Relaxed structures from a DFT study of interstitial H near the interface of pseudomorphic Al0.5Ga0.5N on GaN(0001)

They can include metastable forms and reference structures, such as a clean host or a free molecule. Learned potentials proposed many of the starting structures, and made any amorphous part.

A periodic cell (Al40Ga120HN160, charge +1), relaxed in r2SCAN:
321
Lattice="12.7344 0 0 0 11.0283 0 0 0 25.6158" pbc="T T T"
N 3.177 1.842 0.665
N 6.371 1.84 0.713
N 9.545 1.836 0.674
N 12.725 1.84 0.713
N 1.584 4.586 0.668
N 4.774 4.588 0.713
N 7.955 4.593 0.673
N 11.138 4.595 0.718
N 6.368 7.346 0.665
N 12.722 7.346 0.665
N 3.181 7.353 0.739
N 9.548 7.353 0.718
N 1.591 10.107 0.739
N 4.767 10.105 0.692
N 7.962 10.112 0.712
N 11.131 10.11 0.667
Ga 1.589 0.938 1.316
Ga 4.769 0.932 1.303
Ga 7.963 0.921 1.336
Ga 11.13 0.915 1.324
Ga 3.174 3.675 1.322
Ga 6.373 3.678 1.334
Ga 9.541 3.671 1.326
Ga 12.73 3.678 1.335
Ga 1.567 6.418 1.303
Ga 4.791 6.424 1.315
Ga 7.955 6.426 1.324
Ga 11.138 6.432 1.337
Ga 3.184 9.191 1.345
Ga 6.374 9.179 1.303
Ga 9.552 9.191 1.335
Ga 12.708 9.179 1.304
N 1.583 0.949 3.273
N 4.775 0.947 3.265
N 7.957 0.917 3.295
N 11.135 0.914 3.288
N 3.177 3.677 3.287
N 6.372 3.677 3.293
N 9.544 3.672 3.288
N 12.724 3.677 3.293
N 1.562 6.411 3.265
N 4.796 6.414 3.272
N 7.955 6.429 3.287
N 11.136 6.431 3.295
N 6.388 9.177 3.264
N 9.548 9.187 3.293
N 12.7 9.177 3.265
N 3.181 9.19 3.384
Ga 3.178 7.256 3.834
Ga 1.505 10.153 3.834
Ga 4.853 10.155 3.838
Ga 3.18 1.844 3.922
Ga 6.375 1.847 3.923
Ga 9.547 1.839 3.928
Ga 12.716 1.847 3.924
Ga 1.579 4.58 3.927
Ga 4.779 4.579 3.923
Ga 7.96 4.595 3.928
Ga 11.132 4.594 3.924
Ga 6.372 7.346 3.922
Ga 9.545 7.349 3.924
Ga 12.722 7.346 3.923
Ga 7.968 10.108 3.924
Ga 11.124 10.11 3.927
N 3.178 7.307 5.827
Ga 3.18 9.189 5.796
N 1.55 10.128 5.828
N 4.808 10.129 5.829
N 3.179 1.833 5.881
N 6.36 1.835 5.883
N 9.546 1.836 5.885
N 12.731 1.835 5.883
N 1.587 4.594 5.885
N 4.77 4.594 5.883
N 7.954 4.594 5.885
N 11.138 4.594 5.883
N 6.359 7.352 5.881
N 9.546 7.351 5.883
N 12.733 7.352 5.881
N 7.952 10.106 5.883
N 11.14 10.106 5.885
Ga 1.588 0.926 6.523
Ga 4.769 0.927 6.523
Ga 7.955 0.917 6.522
Ga 11.136 0.918 6.522
Ga 3.179 3.676 6.522
Ga 6.365 3.675 6.521
Ga 9.546 3.674 6.522
Ga 12.726 3.675 6.521
Ga 1.578 6.428 6.523
Ga 4.779 6.428 6.523
Ga 7.957 6.43 6.521
Ga 11.134 6.429 6.521
Ga 6.37 9.182 6.523
Ga 9.546 9.187 6.522
Ga 12.723 9.182 6.523
H 3.168 9.182 7.726
N 1.586 0.912 8.479
N 4.77 0.912 8.476
N 7.953 0.916 8.479
N 11.137 0.916 8.477
N 3.178 3.67 8.477
N 6.362 3.675 8.477
N 9.546 3.676 8.476
N 12.728 3.675 8.478
N 1.591 6.432 8.476
N 4.765 6.432 8.479
N 7.95 6.434 8.476
N 11.14 6.433 8.478
N -0.001 9.19 8.476
N 6.357 9.19 8.476
N 9.545 9.186 8.477
N 3.177 9.187 8.734
Ga 3.179 1.835 9.123
Ga 6.366 1.84 9.119
Ga 9.546 1.838 9.116
Ga 12.722 1.84 9.12
Ga 1.584 4.586 9.117
Ga 4.772 4.585 9.12
Ga 7.956 4.595 9.116
Ga 11.134 4.594 9.118
Ga 9.544 7.348 9.119
Ga 6.363 7.35 9.122
Ga 12.729 7.35 9.122
Ga 7.959 10.107 9.119
Ga 11.131 10.108 9.117
Ga 3.177 7.284 9.184
Ga 1.529 10.139 9.184
Ga 4.826 10.139 9.178
N 3.18 1.835 11.073
N 6.359 1.835 11.074
N 9.547 1.837 11.068
N 12.727 1.835 11.074
N 1.588 4.594 11.069
N 4.768 4.591 11.075
N 7.956 4.595 11.068
N 11.135 4.592 11.073
N 3.176 7.336 11.115
N 9.543 7.349 11.073
N 6.362 7.352 11.073
N 12.733 7.352 11.073
N 1.574 10.112 11.115
N 4.782 10.114 11.108
N 7.951 10.104 11.074
N 11.139 10.107 11.069
Ga 1.585 0.928 11.727
Ga 4.77 0.926 11.737
Ga 7.956 0.918 11.707
Ga 11.134 0.915 11.718
Ga 3.176 3.674 11.721
Ga 6.365 3.675 11.708
Ga 9.543 3.672 11.716
Ga 12.728 3.675 11.708
Ga 1.576 6.422 11.737
Ga 4.78 6.425 11.727
Ga 7.953 6.429 11.718
Ga 11.137 6.431 11.708
Ga 3.179 9.189 11.727
Ga 6.37 9.183 11.737
Ga 9.546 9.188 11.708
Ga 12.717 9.183 11.737
N 1.618 0.939 13.67
N 4.739 0.903 13.693
N 7.985 0.935 13.657
N 11.107 0.898 13.681
N 0.026 3.692 13.658
N 3.147 3.657 13.683
N 6.394 3.692 13.658
N 9.514 3.656 13.68
N 1.552 6.411 13.693
N 4.805 6.448 13.67
N 7.923 6.413 13.681
N 11.169 6.45 13.658
N 3.21 9.206 13.67
N 6.334 9.168 13.693
N 9.577 9.207 13.658
N 12.695 9.168 13.693
Al 3.179 1.839 14.276
Ga 6.366 1.838 14.283
Al 9.546 1.836 14.265
Ga 12.728 1.839 14.284
Al 1.586 4.591 14.272
Ga 4.773 4.591 14.284
Al 7.955 4.593 14.266
Ga 11.138 4.594 14.278
Ga 3.18 7.349 14.286
Al 6.365 7.349 14.275
Al 12.726 7.349 14.275
Ga 9.547 7.351 14.279
Ga 1.586 10.109 14.286
Al 4.772 10.108 14.274
Ga 7.958 10.109 14.283
Al 11.135 10.108 14.271
N 3.146 1.818 16.166
N 9.513 1.817 16.158
N 0.024 1.854 16.238
N 6.393 1.854 16.238
N 1.554 4.573 16.164
N 4.8 4.609 16.239
N 7.921 4.574 16.159
N 11.167 4.611 16.234
N 6.33 7.331 16.165
N 12.696 7.331 16.165
N 3.208 7.367 16.24
N 9.576 7.367 16.235
N 1.616 10.125 16.24
N 4.738 10.088 16.165
N 7.984 10.125 16.238
N 11.104 10.089 16.162
Al 1.591 0.92 16.804
Ga 4.763 0.913 16.809
Al 7.959 0.92 16.802
Ga 11.129 0.913 16.807
Ga 3.171 3.67 16.811
Al 6.368 3.677 16.803
Ga 9.538 3.669 16.804
Al 12.733 3.677 16.803
Ga 1.578 6.426 16.809
Al 4.775 6.433 16.804
Ga 7.947 6.426 16.807
Al 11.141 6.433 16.802
Al 3.183 9.191 16.804
Ga 6.355 9.184 16.809
Al 9.55 9.191 16.803
Ga 12.72 9.184 16.808
N 1.622 0.937 18.697
N 7.989 0.937 18.694
N 0.03 3.695 18.695
N 6.398 3.695 18.695
N 4.805 6.452 18.697
N 11.173 6.452 18.695
N 3.214 9.209 18.697
N 9.581 9.209 18.695
N 4.739 0.898 18.766
N 11.106 0.899 18.764
N 3.147 3.656 18.768
N 9.514 3.656 18.761
N 1.555 6.413 18.766
N 7.922 6.413 18.764
N 6.33 9.17 18.766
N 12.698 9.17 18.766
Ga 0.003 1.841 19.332
Al 3.175 1.833 19.333
Ga 6.37 1.841 19.332
Al 9.542 1.834 19.33
Al 1.582 4.591 19.332
Ga 4.779 4.598 19.333
Al 7.95 4.59 19.33
Ga 11.145 4.597 19.331
Al 6.358 7.348 19.333
Al 12.725 7.348 19.333
Ga 3.186 7.355 19.334
Ga 9.554 7.354 19.331
Ga 1.595 10.112 19.334
Al 4.766 10.104 19.333
Ga 7.962 10.112 19.332
Al 11.133 10.105 19.331
N 3.144 1.814 21.226
N 9.511 1.816 21.221
N 1.551 4.574 21.224
N 7.92 4.572 21.222
N 6.327 7.33 21.226
N 12.695 7.33 21.226
N 4.735 10.086 21.227
N 11.103 10.087 21.224
N 0.027 1.854 21.294
N 6.394 1.854 21.294
N 4.803 4.612 21.294
N 11.169 4.611 21.292
N 3.21 7.37 21.297
N 9.578 7.368 21.292
N 1.619 10.125 21.297
N 7.985 10.126 21.294
Al 1.591 0.919 21.861
Ga 4.763 0.911 21.859
Al 7.96 0.92 21.857
Ga 11.128 0.913 21.855
Ga 3.17 3.67 21.854
Al 6.368 3.677 21.857
Ga 9.538 3.669 21.857
Al 12.733 3.677 21.857
Ga 1.579 6.427 21.859
Al 4.775 6.434 21.861
Ga 7.947 6.425 21.855
Al 11.141 6.433 21.857
Al 3.183 9.191 21.863
Ga 6.354 9.184 21.859
Al 9.551 9.19 21.857
Ga 12.721 9.184 21.859
N 1.622 0.936 23.76
N 4.738 0.896 23.823
N 7.993 0.939 23.752
N 11.102 0.898 23.815
N 0.03 3.696 23.753
N 3.145 3.655 23.814
N 6.4 3.696 23.753
N 9.512 3.655 23.817
N 1.555 6.412 23.823
N 7.922 6.411 23.815
N 4.805 6.453 23.76
N 11.172 6.451 23.753
N 3.215 9.209 23.764
N 6.328 9.17 23.823
N 9.583 9.208 23.752
N 12.697 9.17 23.823
Al 3.177 1.837 24.381
Ga 6.373 1.841 24.374
Al 9.544 1.836 24.388
Ga 12.73 1.841 24.374
Al 1.584 4.588 24.383
Ga 4.777 4.592 24.373
Al 7.954 4.592 24.387
Ga 11.142 4.596 24.379
Al 6.364 7.347 24.381
Al 12.724 7.347 24.382
Ga 3.184 7.354 24.384
Ga 9.551 7.353 24.378
Ga 1.593 10.11 24.384
Al 4.768 10.106 24.393
Ga 7.963 10.113 24.374
Al 11.133 10.108 24.383

A periodic cell (Al40Ga120HN160, charge +1), relaxed in r2SCAN:
321
Lattice="12.7344 0 0 0 11.0283 0 0 0 25.6158" pbc="T T T"
N 0.005 1.836 0.726
N 3.185 1.834 0.679
N 6.375 1.836 0.724
N 9.554 1.836 0.68
N 1.592 4.587 0.676
N 4.782 4.586 0.718
N 7.962 4.593 0.679
N 11.148 4.595 0.725
N 3.192 7.35 0.732
N 0 7.351 0.679
N 6.378 7.353 0.673
N 9.559 7.353 0.725
N 1.596 10.11 0.724
N 4.782 10.11 0.676
N 7.967 10.109 0.724
N 11.147 10.106 0.681
Ga 1.599 0.922 1.34
Ga 4.776 0.917 1.327
Ga 7.97 0.921 1.341
Ga 11.14 0.913 1.33
Ga 0.005 3.675 1.341
Ga 3.181 3.668 1.324
Ga 6.38 3.674 1.338
Ga 9.55 3.671 1.329
Ga 1.582 6.421 1.309
Ga 4.802 6.425 1.306
Ga 7.964 6.428 1.326
Ga 11.15 6.433 1.341
Ga 3.195 9.203 1.322
Ga 6.37 9.189 1.324
Ga 9.562 9.192 1.342
Ga 12.733 9.186 1.331
N 1.599 0.917 3.302
N 4.777 0.917 3.293
N 7.965 0.919 3.3
N 11.143 0.914 3.294
N 0.003 3.674 3.301
N 3.183 3.672 3.292
N 6.374 3.674 3.299
N 9.551 3.673 3.293
N 1.596 6.423 3.285
N 4.815 6.414 3.277
N 7.966 6.431 3.292
N 11.15 6.431 3.302
N 0.008 9.184 3.3
N 3.197 9.189 3.293
N 6.371 9.191 3.291
N 9.559 9.19 3.301
Ga 3.228 7.325 3.764
Ga -0.001 1.833 3.924
Ga 3.189 1.835 3.928
Ga 6.373 1.836 3.922
Ga 9.555 1.837 3.93
Ga 1.593 4.585 3.924
Ga 4.78 4.578 3.911
Ga 7.965 4.595 3.926
Ga 11.142 4.59 3.927
Ga 0 7.346 3.924
Ga 6.387 7.358 3.915
Ga 9.556 7.353 3.923
Ga 1.597 10.112 3.92
Ga 4.787 10.113 3.924
Ga 7.967 10.111 3.924
Ga 11.149 10.108 3.931
H 2.233 7.911 5.495
N 3.066 7.417 5.846
N 3.185 1.836 5.889
N 9.551 1.84 5.889
N 12.729 1.826 5.885
N 6.37 1.854 5.884
N 1.581 4.563 5.888
N 4.751 4.613 5.878
N 7.952 4.604 5.886
N 11.138 4.595 5.888
N 0.01 7.343 5.896
N 6.343 7.367 5.879
N 9.542 7.357 5.885
N 1.608 10.1 5.894
N 4.801 10.133 5.888
N 7.964 10.115 5.886
N 11.15 10.103 5.891
Ga 1.585 0.926 6.527
Ga 4.789 0.946 6.529
Ga 7.961 0.926 6.525
Ga 11.137 0.914 6.526
Ga 3.176 3.663 6.532
Ga 6.368 3.684 6.523
Ga 9.544 3.677 6.524
Ga 12.711 3.652 6.528
Ga 4.826 6.406 6.536
Ga 7.958 6.437 6.523
Ga 11.125 6.432 6.525
Ga 6.382 9.206 6.531
Ga 9.553 9.194 6.526
Ga 12.732 9.191 6.54
Ga 1.503 6.328 6.603
Ga 3.235 9.32 6.606
N 1.587 0.921 8.482
N 4.774 0.925 8.482
N 7.953 0.925 8.481
N 11.137 0.92 8.48
N 3.175 3.678 8.482
N 6.355 3.688 8.477
N 9.543 3.681 8.478
N 12.726 3.675 8.484
N 1.579 6.424 8.512
N 4.75 6.449 8.459
N 7.945 6.44 8.474
N 11.134 6.436 8.481
N -0.001 9.191 8.488
N 3.187 9.205 8.516
N 6.364 9.198 8.481
N 9.547 9.193 8.482
Ga 3.181 1.838 9.125
Ga 6.365 1.847 9.123
Ga 9.547 1.843 9.119
Ga 12.725 1.836 9.126
Ga 1.583 4.577 9.144
Ga 4.763 4.596 9.123
Ga 7.954 4.601 9.118
Ga 11.132 4.596 9.123
Ga 3.168 7.359 9.134
Ga 6.363 7.364 9.12
Ga 9.54 7.356 9.122
Ga 12.715 7.358 9.137
Ga 1.577 10.12 9.141
Ga 4.791 10.127 9.145
Ga 7.959 10.116 9.124
Ga 11.137 10.113 9.123
N 3.182 1.842 11.073
N 6.361 1.843 11.076
N 9.549 1.842 11.07
N 12.728 1.838 11.079
N 1.588 4.595 11.084
N 4.766 4.601 11.072
N 7.955 4.601 11.067
N 11.135 4.596 11.077
N 3.175 7.354 11.078
N 6.36 7.356 11.066
N 9.541 7.353 11.075
N 12.729 7.356 11.08
N 1.585 10.112 11.086
N 4.777 10.116 11.084
N 7.953 10.111 11.076
N 11.141 10.112 11.073
Ga 1.589 0.925 11.717
Ga 4.771 0.926 11.727
Ga 7.957 0.924 11.71
Ga 11.135 0.92 11.722
Ga 3.179 3.676 11.726
Ga 6.364 3.683 11.709
Ga 9.543 3.677 11.719
Ga 12.726 3.676 11.716
Ga 1.583 6.433 11.727
Ga 4.771 6.438 11.715
Ga 7.951 6.435 11.719
Ga 11.135 6.435 11.714
Ga 3.181 9.196 11.717
Ga 6.365 9.191 11.726
Ga 9.548 9.193 11.711
Ga 12.726 9.193 11.728
N 1.621 0.94 13.663
N 4.742 0.904 13.686
N 7.987 0.94 13.658
N 11.108 0.903 13.683
N 0.027 3.696 13.663
N 3.151 3.66 13.685
N 6.395 3.698 13.657
N 9.515 3.661 13.681
N 1.558 6.417 13.685
N 7.923 6.418 13.68
N 4.803 6.454 13.66
N 11.17 6.453 13.661
N 3.212 9.21 13.662
N 6.334 9.173 13.684
N 9.579 9.21 13.659
N 12.7 9.174 13.687
Al 3.182 1.84 14.272
Ga 6.367 1.842 14.282
Al 9.548 1.841 14.268
Ga 12.732 1.84 14.284
Al 1.589 4.596 14.27
Ga 4.774 4.598 14.284
Al 7.956 4.598 14.267
Ga 11.139 4.598 14.283
Ga 3.182 7.355 14.285
Al 6.365 7.354 14.27
Ga 9.548 7.355 14.281
Al 12.73 7.354 14.271
Ga 1.59 10.113 14.284
Al 4.774 10.112 14.27
Ga 7.959 10.113 14.282
Al 11.139 10.112 14.27
N 3.149 1.821 16.164
N 9.516 1.82 16.16
N 0.028 1.856 16.238
N 6.396 1.857 16.236
N 1.557 4.577 16.162
N 4.804 4.614 16.237
N 7.924 4.578 16.16
N 11.17 4.614 16.237
N 6.332 7.334 16.162
N 12.7 7.334 16.163
N 3.212 7.371 16.238
N 9.578 7.371 16.236
N 1.62 10.128 16.238
N 4.741 10.091 16.162
N 7.987 10.128 16.236
N 11.108 10.091 16.162
Al 1.595 0.923 16.805
Ga 4.767 0.916 16.809
Al 7.962 0.923 16.803
Ga 11.132 0.916 16.808
Al 0.003 3.68 16.804
Ga 3.174 3.673 16.809
Al 6.371 3.68 16.804
Ga 9.541 3.672 16.808
Ga 1.582 6.429 16.809
Al 4.779 6.437 16.805
Ga 7.949 6.429 16.808
Al 11.145 6.437 16.804
Al 3.187 9.194 16.805
Ga 6.358 9.187 16.809
Al 9.554 9.194 16.804
Ga 12.725 9.187 16.809
N 1.627 0.94 18.697
N 7.994 0.94 18.695
N 0.035 3.697 18.697
N 6.402 3.697 18.696
N 4.81 6.454 18.697
N 11.178 6.454 18.696
N 3.219 9.211 18.697
N 9.586 9.211 18.696
N 4.744 0.901 18.766
N 11.11 0.901 18.766
N 3.152 3.658 18.767
N 9.519 3.658 18.765
N 1.56 6.415 18.767
N 7.927 6.415 18.766
N 6.335 9.172 18.766
N 12.702 9.172 18.767
Ga 0.007 1.843 19.335
Al 3.179 1.836 19.334
Ga 6.375 1.843 19.334
Al 9.547 1.836 19.334
Al 1.587 4.593 19.335
Ga 4.783 4.6 19.335
Al 7.955 4.593 19.334
Ga 11.15 4.6 19.335
Al 6.363 7.35 19.335
Al 12.73 7.35 19.335
Ga 3.191 7.357 19.336
Ga 9.559 7.357 19.335
Ga 1.599 10.114 19.336
Al 4.771 10.107 19.335
Ga 7.967 10.114 19.334
Al 11.138 10.107 19.334
N 3.15 1.817 21.226
N 9.517 1.817 21.227
N 1.557 4.574 21.228
N 7.926 4.574 21.226
N 6.334 7.331 21.228
N 12.701 7.331 21.228
N 4.741 10.088 21.227
N 11.109 10.088 21.227
N 0.033 1.856 21.297
N 6.4 1.856 21.296
N 4.809 4.613 21.298
N 11.175 4.613 21.297
N 3.216 7.37 21.299
N 9.584 7.37 21.297
N 1.625 10.127 21.298
N 7.993 10.127 21.296
Al 1.597 0.921 21.863
Ga 4.769 0.914 21.86
Al 7.966 0.921 21.863
Ga 11.135 0.913 21.862
Al 0.005 3.678 21.863
Ga 3.176 3.67 21.86
Al 6.374 3.678 21.862
Ga 9.544 3.67 21.862
Ga 1.584 6.428 21.862
Al 4.782 6.435 21.864
Ga 7.954 6.427 21.86
Al 11.149 6.435 21.863
Al 3.19 9.193 21.864
Ga 6.361 9.186 21.86
Al 9.557 9.193 21.863
Ga 12.727 9.185 21.861
N 1.63 0.939 23.76
N 4.745 0.899 23.822
N 7.999 0.939 23.76
N 11.111 0.898 23.824
N 0.037 3.695 23.76
N 3.152 3.654 23.822
N 6.408 3.695 23.759
N 9.52 3.655 23.823
N 1.561 6.412 23.826
N 7.93 6.412 23.822
N 4.815 6.453 23.763
N 11.182 6.452 23.76
N 3.223 9.21 23.763
N 6.338 9.171 23.821
N 9.591 9.21 23.761
N 12.703 9.169 23.823
Ga 0.007 1.839 24.384
Al 3.184 1.834 24.392
Ga 6.377 1.839 24.383
Al 9.552 1.836 24.393
Al 1.591 4.589 24.389
Ga 4.784 4.592 24.377
Al 7.961 4.592 24.392
Ga 11.15 4.596 24.384
Ga 3.192 7.354 24.382
Al 6.373 7.352 24.386
Ga 9.56 7.354 24.384
Al 12.733 7.35 24.391
Ga 1.597 10.112 24.382
Al 4.779 10.108 24.389
Ga 7.969 10.112 24.383
Al 11.143 10.107 24.394

A periodic cell (Al40Ga120HN160, charge +1), relaxed in r2SCAN:
321
Lattice="12.7344 0 0 0 11.0283 0 0 0 25.6158" pbc="T T T"
N -0.001 1.838 0.721
N 3.18 1.84 0.677
N 6.374 1.842 0.718
N 9.55 1.838 0.677
N 1.589 4.591 0.676
N 4.776 4.594 0.721
N 7.959 4.596 0.675
N 11.143 4.596 0.721
N 6.367 7.349 0.676
N 12.729 7.35 0.677
N 9.552 7.354 0.721
N 4.779 10.112 0.697
N 7.966 10.114 0.718
N 11.141 10.111 0.675
N 3.185 7.355 0.75
N 1.597 10.108 0.751
Ga 1.593 0.938 1.339
Ga 4.775 0.939 1.317
Ga 7.968 0.924 1.341
Ga 11.134 0.917 1.33
Ga 3.177 3.676 1.331
Ga 6.378 3.682 1.338
Ga 9.545 3.673 1.331
Ga 12.733 3.679 1.34
Ga 1.57 6.42 1.324
Ga 4.793 6.427 1.337
Ga 7.959 6.428 1.331
Ga 11.141 6.433 1.343
Ga 3.197 9.197 1.262
Ga 6.383 9.18 1.317
Ga 9.558 9.192 1.338
Ga 12.714 9.18 1.325
N 1.583 0.94 3.295
N 7.961 0.919 3.299
N 11.136 0.915 3.292
N 4.782 0.954 3.279
N 3.178 3.674 3.293
N 6.376 3.684 3.294
N 9.546 3.675 3.292
N 12.723 3.676 3.296
N 1.562 6.408 3.284
N 4.788 6.417 3.294
N 7.955 6.434 3.291
N 11.138 6.433 3.299
N 6.394 9.18 3.279
N 9.552 9.185 3.294
N 12.702 9.179 3.285
N 3.165 9.182 3.387
Ga 3.179 1.845 3.942
Ga 9.551 1.843 3.935
Ga 6.389 1.863 3.933
Ga 12.712 1.851 3.934
Ga 1.576 4.57 3.938
Ga 4.782 4.574 3.934
Ga 7.965 4.601 3.936
Ga 11.133 4.596 3.933
Ga 3.168 7.209 3.923
Ga 6.373 7.345 3.941
Ga 9.547 7.349 3.933
Ga 12.719 7.345 3.942
Ga 7.986 10.112 3.933
Ga 11.12 10.112 3.938
Ga 1.468 10.167 3.926
Ga 4.931 10.203 3.917
H 3.287 9.229 4.404
N 3.18 1.836 5.89
N 6.364 1.837 5.886
N 9.547 1.838 5.889
N 12.73 1.837 5.888
N 1.588 4.593 5.889
N 4.772 4.593 5.887
N 7.956 4.595 5.89
N 11.139 4.594 5.888
N 3.178 7.352 5.875
N 6.363 7.352 5.89
N 9.546 7.352 5.888
N 12.731 7.351 5.891
N 1.588 10.107 5.877
N 4.768 10.107 5.865
N 7.955 10.108 5.886
N 11.138 10.109 5.89
Ga 1.586 0.922 6.533
Ga 4.772 0.924 6.531
Ga 7.957 0.919 6.53
Ga 11.137 0.919 6.531
Ga 3.18 3.676 6.531
Ga 6.366 3.676 6.532
Ga 9.548 3.676 6.53
Ga 12.727 3.675 6.532
Ga 1.582 6.428 6.533
Ga 4.775 6.429 6.532
Ga 7.958 6.431 6.531
Ga 11.135 6.43 6.531
Ga 6.368 9.186 6.531
Ga 9.546 9.187 6.532
Ga 12.725 9.186 6.534
Ga 3.174 9.187 6.573
N 1.588 0.917 8.483
N 4.772 0.916 8.478
N 7.955 0.918 8.482
N 11.139 0.918 8.482
N 3.18 3.675 8.481
N 6.363 3.675 8.483
N 9.547 3.675 8.481
N 12.73 3.675 8.484
N 1.589 6.433 8.481
N 4.77 6.433 8.482
N 7.955 6.433 8.481
N 11.139 6.432 8.484
N 3.18 9.189 8.496
N 6.361 9.19 8.478
N 9.546 9.189 8.484
N 12.732 9.189 8.482
Ga 3.181 1.838 9.122
Ga 6.364 1.837 9.123
Ga 9.548 1.838 9.121
Ga 12.728 1.837 9.124
Ga 1.589 4.593 9.122
Ga 4.771 4.592 9.124
Ga 7.957 4.595 9.121
Ga 11.137 4.593 9.124
Ga 3.179 7.343 9.132
Ga 6.365 7.351 9.122
Ga 9.546 7.35 9.124
Ga 12.73 7.351 9.123
Ga 1.581 10.111 9.132
Ga 4.779 10.112 9.129
Ga 7.955 10.108 9.123
Ga 11.139 10.11 9.122
N 3.183 1.838 11.072
N 6.361 1.835 11.077
N 9.55 1.838 11.072
N 12.729 1.835 11.078
N 1.591 4.596 11.072
N 4.77 4.593 11.078
N 7.958 4.595 11.072
N 11.137 4.593 11.078
N 3.178 7.35 11.081
N 9.545 7.35 11.078
N -0.001 7.352 11.073
N 6.365 7.353 11.072
N 1.586 10.107 11.081
N 4.774 10.11 11.075
N 7.953 10.107 11.077
N 11.142 10.109 11.072
Ga 1.59 0.92 11.712
Ga 4.771 0.918 11.722
Ga 7.957 0.919 11.709
Ga 11.137 0.917 11.72
Ga 3.179 3.674 11.721
Ga 6.366 3.676 11.709
Ga 9.546 3.674 11.72
Ga 12.732 3.676 11.71
Ga 1.586 6.43 11.722
Ga 4.775 6.433 11.712
Ga 7.954 6.431 11.72
Ga 11.14 6.433 11.71
Ga 3.182 9.19 11.713
Ga 6.363 9.188 11.722
Ga 9.549 9.19 11.71
Ga 12.728 9.188 11.722
N 1.621 0.937 13.661
N 4.742 0.9 13.685
N 7.988 0.937 13.66
N 11.109 0.9 13.684
N 0.03 3.694 13.66
N 3.15 3.657 13.684
N 6.396 3.694 13.66
N 9.517 3.658 13.683
N 1.558 6.415 13.685
N 7.925 6.415 13.684
N 4.805 6.451 13.661
N 11.172 6.451 13.66
N 3.213 9.208 13.662
N 6.334 9.172 13.684
N 9.58 9.208 13.66
N 12.701 9.172 13.685
Ga -0.001 1.839 14.28
Al 3.182 1.838 14.268
Ga 6.367 1.839 14.28
Al 9.549 1.838 14.267
Al 1.59 4.595 14.268
Ga 4.774 4.595 14.28
Al 7.957 4.595 14.267
Ga 11.142 4.596 14.279
Ga 3.183 7.352 14.281
Al 6.365 7.352 14.268
Ga 9.55 7.353 14.279
Al 12.732 7.352 14.268
Ga 1.591 10.11 14.281
Al 4.774 10.109 14.269
Ga 7.958 10.11 14.28
Al 11.14 10.109 14.267
N 3.149 1.819 16.163
N 9.516 1.819 16.161
N 0.028 1.855 16.238
N 6.395 1.855 16.238
N 1.558 4.576 16.163
N 4.803 4.612 16.238
N 7.924 4.576 16.161
N 11.171 4.612 16.237
N 6.332 7.333 16.163
N 12.7 7.333 16.163
N 3.212 7.369 16.239
N 9.579 7.369 16.237
N 1.62 10.126 16.238
N 4.741 10.09 16.163
N 7.987 10.126 16.237
N 11.108 10.09 16.162
Al 1.595 0.921 16.803
Ga 4.766 0.914 16.807
Al 7.962 0.922 16.801
Ga 11.133 0.914 16.805
Al 0.003 3.679 16.802
Ga 3.174 3.671 16.807
Al 6.37 3.679 16.801
Ga 9.541 3.671 16.804
Ga 1.582 6.428 16.807
Al 4.778 6.436 16.803
Ga 7.949 6.428 16.805
Al 11.146 6.436 16.801
Al 3.186 9.193 16.803
Ga 6.357 9.185 16.807
Al 9.554 9.193 16.801
Ga 12.725 9.185 16.807
N 1.626 0.939 18.698
N 7.993 0.939 18.696
N 0.034 3.696 18.697
N 6.401 3.696 18.696
N 4.809 6.454 18.698
N 11.177 6.454 18.696
N 3.218 9.211 18.699
N 9.585 9.211 18.696
N 4.742 0.9 18.768
N 11.11 0.9 18.766
N 3.151 3.657 18.768
N 9.518 3.658 18.765
N 1.559 6.415 18.768
N 7.925 6.415 18.766
N 6.333 9.172 18.768
N 12.702 9.172 18.768
Ga 0.007 1.842 19.332
Al 3.178 1.835 19.334
Ga 6.374 1.843 19.332
Al 9.546 1.836 19.33
Al 1.586 4.593 19.333
Ga 4.782 4.6 19.333
Al 7.954 4.593 19.331
Ga 11.149 4.599 19.331
Al 6.362 7.35 19.333
Al 12.729 7.35 19.333
Ga 3.19 7.357 19.335
Ga 9.557 7.357 19.331
Ga 1.599 10.113 19.335
Al 4.77 10.107 19.335
Ga 7.966 10.114 19.332
Al 11.138 10.107 19.332
N 3.148 1.817 21.23
N 9.515 1.818 21.224
N 1.556 4.576 21.228
N 7.923 4.575 21.225
N 6.331 7.332 21.229
N 12.699 7.332 21.229
N 4.739 10.088 21.232
N 11.108 10.089 21.227
N 0.032 1.856 21.297
N 6.398 1.857 21.297
N 4.806 4.614 21.298
N 11.173 4.614 21.295
N 3.214 7.372 21.303
N 9.582 7.37 21.295
N 1.624 10.127 21.303
N 7.99 10.127 21.297
Al 1.595 0.922 21.863
Ga 4.767 0.915 21.86
Al 7.964 0.923 21.859
Ga 11.133 0.915 21.858
Al 0.003 3.679 21.86
Ga 3.175 3.672 21.858
Al 6.372 3.68 21.859
Ga 9.542 3.671 21.858
Ga 1.583 6.428 21.861
Al 4.779 6.436 21.863
Ga 7.951 6.428 21.857
Al 11.146 6.435 21.86
Al 3.188 9.193 21.868
Ga 6.36 9.186 21.86
Al 9.555 9.192 21.859
Ga 12.725 9.186 21.86
N 1.627 0.938 23.765
N 4.743 0.9 23.828
N 7.997 0.941 23.756
N 11.107 0.9 23.82
N 0.035 3.697 23.758
N 3.149 3.656 23.822
N 6.404 3.699 23.758
N 9.517 3.657 23.82
N 1.559 6.414 23.829
N 7.925 6.414 23.82
N 4.809 6.455 23.765
N 11.178 6.455 23.758
N 3.22 9.212 23.777
N 6.334 9.172 23.827
N 9.588 9.211 23.757
N 12.702 9.172 23.829
Ga 0 1.843 24.381
Al 3.181 1.839 24.389
Ga 6.378 1.845 24.378
Al 9.549 1.839 24.39
Al 1.588 4.59 24.39
Ga 4.781 4.594 24.38
Al 7.958 4.595 24.39
Ga 11.146 4.599 24.382
Ga 3.188 7.349 24.382
Al 6.368 7.35 24.389
Al 12.729 7.35 24.391
Ga 9.556 7.355 24.381
Ga 1.592 10.115 24.383
Al 4.78 10.112 24.388
Ga 7.97 10.115 24.378
Al 11.138 10.11 24.389
